* Ta8Co (I4/mmm): r2SCAN meta-GGA E_form -0.01 eV/atom